First-principles data

- an adlayer of HCOO on Mo(110), 1.12 nm² cell: rev-vdW-DF2 Φ(θ = 11.6 nm⁻²) 6.27 eV, layer-averaged Bader charge of the adsorbates at a surface density of 11.6 nm⁻² -0.74 e
- S adsorbed on clean NiAl(110), coverage 17.3 nm⁻², lateral cell area of 0.92 nm²: RPBE//r2SCAN+rVV10 (remark: a rebuilt layer, which a real surface needn't reach; r2SCAN+rVV10 missed its lab check on level shifts; r2SCAN+rVV10's magnetism here may be an artefact) electronic work function 5.34 eV, change in surface work function compared with the surface before modification 0.72 eV
- NH/Ru(10-11), simulation cell of 0.93 nm² in the surface plane: rev-vdW-DF2 Φ(θ = 9.7 nm⁻²) 2.78 eV, layer-averaged Bader charge of the adsorbates at a surface density of 9.7 nm⁻² -0.66 e, Φ(θ = 10.8 nm⁻²) 2.57 eV, layer-averaged Bader charge of the adsorbates at a surface density of 10.8 nm⁻² -0.66 e, Φ(θ = 11.9 nm⁻²) 2.81 eV, layer-averaged Bader charge of the adsorbates at a surface density of 11.9 nm⁻² -0.64 e
- AlTi (P4/mmm), unsupported 3.05-nm-thick nanosheet with (001) faces, made, 15 atomic layers thick, Al-terminated on both sides, indices refer to the four-atom unit cell: RPBE on rescaled r2SCAN geometries (remark: this method missed its lab check on elements' work functions) workfunction ϕ 4.01 eV
- Ir (Fm-3m), free-standing 1.11 nm thick (111) film, 5 atomic layers, with 7.8 Cl atoms/nm² adsorbed in an ordered layer on the top face: r²SCAN (remark: this method missed its lab check on elements' work functions) mean work function φ (upper and lower surfaces) 5.68 eV
- initially bare cubic TaN(100) with 5.2 N per nm² removed and 3 F put in place of each, lateral cell area of 0.77 nm²: rev-vdW-DF2//r2SCAN+rVV10 (remark: a rebuilt layer, which a real surface needn't reach; r2SCAN+rVV10's magnetism here may be an artefact; the slab may be too thin; the starting surface has a lower form) electronic work function 4.29 eV, change in surface work function compared with the surface before modification 0.78 eV
- O adatom overlayer on Co/Si-terminated CoSi2(110), simulation cell of 1.21 nm² in the surface plane: rev-vdW-DF2 Φ(θ = 0.8 nm⁻²) 5.20 eV, layer-averaged Bader charge of the adsorbates at a surface density of 0.8 nm⁻² -1.59 e, Φ(θ = 2.5 nm⁻²) 5.40 eV, layer-averaged Bader charge of the adsorbates at a surface density of 2.5 nm⁻² -1.59 e, Φ(θ = 4.9 nm⁻²) 5.53 eV, layer-averaged Bader charge of the adsorbates at a surface density of 4.9 nm⁻² -1.59 e
- S/Cu(110) with 8.4 S atoms nm⁻² adsorbed on the originally clean surface, lateral cell area of 0.72 nm²: r2SCAN+rVV10 (remark: a rebuilt layer, which a real surface needn't reach; this method missed its lab check on level shifts) electronic work function 5.33 eV, change in surface work function compared with the surface before modification 0.78 eV
- Cl adatom overlayer on Al/Rh-terminated RhAl(110), simulation cell of 1.01 nm² in the surface plane: rev-vdW-DF2 Φ(θ = 8.9 nm⁻²) 6.01 eV, layer-averaged Bader charge of the adsorbates at a surface density of 8.9 nm⁻² -0.66 e, Φ(θ = 11.9 nm⁻²) 5.87 eV, layer-averaged Bader charge of the adsorbates at a surface density of 11.9 nm⁻² -0.57 e
- NiSi2 (Fm-3m), free-standing 1.21 nm diameter [100] nanowire, 48 atoms per repeat, as Ni16Si32: PBEsol on rescaled r2SCAN geometries (remark: this method missed its lab check on elements' work functions) workfunction ϕ 4.78 eV
- an adlayer of NH2 on Al/Co-terminated CoAl(110), 0.91 nm² cell: rev-vdW-DF2 (remark: the surface itself rearranges; at best metastable in rev-vdW-DF2) Φ(θ = 14.3 nm⁻²) 3.17 eV, layer-averaged Bader charge of the adsorbates at a surface density of 14.3 nm⁻² -0.68 e, Φ(θ = 15.4 nm⁻²) 2.93 eV, layer-averaged Bader charge of the adsorbates at a surface density of 15.4 nm⁻² -0.65 e
- an adlayer of CH3 on W(110), 1.14 nm² cell: rev-vdW-DF2 (remark: lies above a mixture of thinner and denser layers in rev-vdW-DF2) Φ(θ = 11.4 nm⁻²) 4.04 eV, layer-averaged Bader charge of the adsorbates at a surface density of 11.4 nm⁻² -0.46 e
- Cl/Al(100) with 9.4 Cl atoms nm⁻² adsorbed on the originally clean surface, lateral cell area of 1.27 nm²: r2SCAN+rVV10 (remark: a rebuilt layer, which a real surface needn't reach; this method missed its lab check on level shifts) electronic work function 5.57 eV, change in surface work function compared with the surface before modification 1.15 eV
- AlRu (Pm-3m), isolated [110] wire in vacuum, 0.98 nm in diameter,, wire stoichiometry Al12Ru12, 24 atoms in the 1D unit cell: RPBE on rescaled r2SCAN geometries (remark: this method missed its lab check on elements' work functions) workfunction ϕ 4.28 eV
- NH3/Rh(211), simulation cell of 1.07 nm² in the surface plane: rev-vdW-DF2 (remark: at best metastable in rev-vdW-DF2) Φ(θ = 8.4 nm⁻²) 2.30 eV, layer-averaged Bader charge of the adsorbates at a surface density of 8.4 nm⁻² -0.01 e, Φ(θ = 9.4 nm⁻²) 2.37 eV, layer-averaged Bader charge of the adsorbates at a surface density of 9.4 nm⁻² -0.02 e
- adlayer of Cp on Si-terminated PtSi(011) (axes b < a < c), simulation cell of 1.58 nm² in the surface plane: rev-vdW-DF2 Φ(θ = 5.1 nm⁻²) 4.23 eV, layer-averaged Bader charge of the adsorbates at a surface density of 5.1 nm⁻² -0.61 e